formula & space group & theory & electron band mass [m_0] \\
\hline
triclinic KGeSe$_{3}$ & P-1 & r2SCAN+rVV10 & 0.63 \\
monoclinic Li$_{3}$CuNi$_{2}$O$_{6}$ & C2/m & r2SCAN+U & 2.70 \\
LaYTe3 & Cmcm & r2SCAN+rVV10 & 0.56 \\
TlAg2AsO4 & I-42m & r2SCAN meta-GGA & 0.60 \\
monoclinic LiCa$_{2}$PuS$_{4}$ & P2/m & r2SCAN meta-GGA & 15.00 \\
orthorhombic AgInSeS & I2$_{1}$2$_{1}$2$_{1}$ & r2SCAN+rVV10 & 0.11 \\
Ba4Ru3O10 & Cmce & r2SCAN meta-GGA & 11.00 \\
Na3Dy2(BO3)3 & Amm2 & r2SCAN meta-GGA & 0.54 \\
cubic Tl$_{3}$VS$_{4}$ (thallium vanadium sulfide) & I-43m & r2SCAN+rVV10 & 2.00 \\
monoclinic C$_{5}$H$_{3}$Cl$_{2}$HgI$_{2}$N & C2/c & r2SCAN+rVV10 & 1.70 \\
trigonal MgCr$_{2}$S$_{4}$ (magnesium thiochromite) & P-3m1 & r2SCAN+rVV10 & 1.50 \\
orthorhombic Cu(NH$_{3}$)$_{2}$Cl$_{2}$ & Cmcm & r2SCAN+rVV10 & 5.30 \\
monoclinic WAs$_{2}$O$_{8}$ & C2/m & r2SCAN+rVV10 & 1.10 \\
monoclinic C$_{13}$H$_{17}$FO$_{3}$S & P2$_{1}$ & r2SCAN+rVV10 & 5.20 \\
monoclinic Ba$_{2}$As$_{2}$O$_{5}$ & P2$_{1}$/c & r2SCAN meta-GGA & 1.10 \\
rhombohedral CsRbAuI & R3m & r2SCAN+rVV10 & 0.45 \\
monoclinic CaSnI$_{4}$ & P2/m & r2SCAN+rVV10 & 0.55 \\
triclinic C$_{17}$H$_{9}$Cl$_{2}$NO$_{3}$Pb & P-1 & r2SCAN+rVV10 & 5.70 \\
orthorhombic Pb$_{2}$SBr$_{2}$ & Cmcm & r2SCAN+rVV10 & 0.39 \\
triclinic C$_{14}$H$_{11}$Cl$_{3}$N$_{4}$O$_{2}$ & P-1 & r2SCAN+rVV10 & 13.00 \\
orthorhombic K$_{2}$MgSiO$_{4}$ & Pca2$_{1}$ & r2SCAN meta-GGA & 0.46 \\
NaNb10O18 & P21/c & r2SCAN meta-GGA & 1.20 \\
K2PtCl6-type Rb$_{2}$MoBr$_{6}$ & - & r2SCAN+U+rVV10 & 1.70 \\
orthorhombic Mn$_{3}$SiO$_{4}$F$_{2}$ & Pnma & r2SCAN+U & 0.45 \\
monoclinic Ba$_{2}$AlH$_{7}$ & C2/c & r2SCAN meta-GGA & 1.50 \\
tetragonal Lu$_{2}$CuO$_{4}$ & I4/mmm & r2SCAN meta-GGA & 0.90 \\
trigonal SrHf(PO$_{4}$)$_{2}$ & P-3 & r2SCAN meta-GGA & 1.10 \\
CeZrSe4 & C2/m & r2SCAN+rVV10 & 14.00 \\
rhombohedral AgZnF$_{3}$ & R-3c & r2SCAN meta-GGA & 0.44 \\
BaYMn2O5 & P4/nmm & HSE06 hybrid DFT & 0.63 \\
cubic Na$_{6}$MnF$_{8}$ & Fm-3m & r2SCAN+U & 0.58 \\
orthorhombic RbC$_{3}$O$_{3}$N$_{7}$ & Pca2$_{1}$ & r2SCAN meta-GGA & 12.00 \\